## one Ir atom on free-standing pristine monolayer 1H-TaS2
RPBE on rev-vdW-DF2 geometries results
remark: not checked against measurements; a trap on the path costs more to leave
penetration barrier through the sheet from the landing site: 2.41 eV

## InAs (F-43m) at a substitutional Cd doping level of 6.6×10²⁰ cm⁻³ (In-site dopant fraction x = 3.7%), periodic array of neutral dopants, at the undoped r2SCAN+rVV10 lattice
r2SCAN results
remark: the same calculation in HSE06 missed its lab check
Δm*_opt/m*_opt due to SOC (undoped host, rigid bands, same p): 23 %

## Sn in place of one Si atom 4.2 Å below the Ru/Si-terminated CsCl-type RuSi(110) surface
rev-vdW-DF2 results
remark: this method missed its lab check on pure metals
E_f(Sn_Si) with μ_Sn from solid α-Sn and μ_Si from solid Si: 2.17 eV

## dissociation of adsorbed Ta(HCl)(NH2)Cl2 to adsorbed Ta(NH2)Cl2 and HCl on N-terminated ε-TaN(10-11)
rev-vdW-DF2 results
remark: this method missed its lab check; a reactant or product has no intact minimum
E_TS − E_IS, with the adsorbed reactant as initial state: 0.21 eV

## Ni(tmeda)Cl2 + SiH2Cl2 → NiH(tmeda)Cl + SiHCl3 ligand-transfer reaction in the gas phase, tmeda: tetramethylethylenediamine
ωB97M-V//ωB97X-D3(BJ) results
remark: not checked against measurements; a ground state's spin is unsure
298 K reaction enthalpy: 73.6 kJ mol⁻¹
Gibbs free energy of reaction at 100 °C and 1 bar: 71.9 kJ mol⁻¹
Gibbs free energy of reaction at 200 °C and 1 bar: 71.2 kJ mol⁻¹
Gibbs free energy of reaction at 300 °C and 1 bar: 70.4 kJ mol⁻¹
Gibbs free energy of reaction at 400 °C and 1 bar: 69.6 kJ mol⁻¹

## hydroxylated monoclinic HfO2(-111), with 2.3 terminal OH, 2.3 bridging OH and 2.3 H2O per nm², O atom (in CHO2; bonded to C, and to Hf of the surface) of reacted HCOOH (split into CHO2 (on Hf) and H (on O)), coverage 0.76 per nm²
r2SCAN+rVV10 results
remark: other products may be lower
bond length d(O-C): 1.26 Å
r(O_ads–Hf_surf): 2.16 Å
height above the topmost non-hydrogen atom of the adsorbate-free surface: 0.2 Å

## conversion of CuCl(g) and SiH3(g) into Cu(g) and SiH3Cl(g) via abstraction
ωB97X-D3(BJ) results
Si-Cl distance (new bond, second product): 2.05 Å
Mayer bond order of the new Si-Cl bond in the second product: 1.13
q_Hirshfeld(Si) in product 2: 0.34 e

## HfPRu (space group P-62m, hexagonal), (10-10) top surface, current along [0001], single crystal with fully diffuse surfaces
PBEsol + a Boltzmann size-effect model results
remark: not checked against measurements; its bulk resistivity comes from a calculation that missed its lab check; the lattice has imaginary phonons at 295 K in one or more functionals; the mean free path is too short for Boltzmann transport to be reliable
thin-film resistivity at 295 K and 5 nm thickness: 80.8 micro-ohm cm
thin-film resistivity at 295 K and 10 nm thickness: 79.2 micro-ohm cm
thin-film resistivity at 295 K and 20 nm thickness: 78.4 micro-ohm cm

## polar orthorhombic (Pca21) Hf0.5Zr0.5O2 with Gd on 12.5% of the cation sites, Ti on 6.25% of the cation sites and compensating vacancies on 3.12% of the O sites, stress-free, one quasi-random Hf13Zr13Gd4Ti2O62 cell
PBEsol results
remark: the polar phase is strongly distorted
mean strain-clamped static permittivity, electronic plus ionic: 26.2
static dielectric tensor component ε_11 at fixed strain, with 1 along the long axis a: 22.5
strain-clamped static dielectric constant ε_bb: 27.6
clamped static relative permittivity along the polar axis c: 28.5

## gas-phase dissociation Zr(NEtMe) → Zr + NEtMe
B2GP-PLYP-D3(BJ)//ωB97X-D3(BJ) results
remark: not checked against measurements; a ground state's spin is unsure; an atom's spin-orbit lowering may be too small
D_0: 3.51 eV

## the reactant complex of the gas-phase protolysis InF3 + N2H4 → In(NH2NH)F2 + HF, singlet
r2SCAN-D4//ωB97X-D3(BJ) results
remark: not checked against measurements
ΔH_298 with respect to the isolated reactants: -147.8 kJ mol⁻¹

## GaAs (space group F-43m), in biaxial tension in (110), equal strains in the plane, free along its normal
r2SCAN results
initial biaxial modulus: 160 GPa

## wurtzite GaN (space group P63mc), Er on Ga's site, neutral, 1e20 defects/cm³, averaged over directions
r2SCAN + T-matrix and Boltzmann transport results
remark: this method missed its lab check
suppression of the phonon thermal conductivity at 300 K: 59 %
additional thermal resistivity at 300 K: 6.0 m K/kW

## amorphous indium gallium zinc oxide with an atomic ratio of In:Ga:Zn = 3:1:2, In atom (with a share of the trapped electrons; neighbours O at 2.15, 2.16, 2.22 and 2.31 Å; nearest metal In at 2.82 Å; 2.38 Å from the defect) at interstitial H (charge -1; as a hydroxyl; nearest metals Zn at 2.3 Å, In at 2.4 Å, In at 2.7 Å, In at 2.8 Å and In at 3.0 Å)
r2SCAN ΔSCF results
remark: not checked against measurements; a learned potential made the glass; metals trap two of the electrons, and in HSE06 such forms are almost never as stable as charge +1; includes a lasting rearrangement of the glass; without the cell's charged background, about 0.2 eV higher per unit of positive charge
In 3d core-level shift (CLS) from the mean In binding energy in the pristine film: -0.03 eV

## solid In(hfac)(Me)2, molecular crystal, space group I41/a, 8 formula units per primitive cell, an ordered model of a disordered crystal
PBE0-D4//rev-vdW-DF2 results
remark: the same calculation in rev-vdW-DF2 missed its lab check on differences between like compounds; the volume may be wrong, to judge by measurements; a free molecule has an imaginary mode
electronic energy change on sublimation (no vibrational terms): 79.1 kJ mol⁻¹
subl. enthalpy (298 K): 72.8 kJ mol⁻¹
ΔE_disp (D4 part of the static sublimation energy): 82.0 kJ mol⁻¹

## gas-phase bond fission of SnF4(C2H4) yielding SnF3(C2H4) + F
PBE0-D3(BJ)//ωB97X-D3(BJ) results
remark: not checked against measurements
D_0: 4.27 eV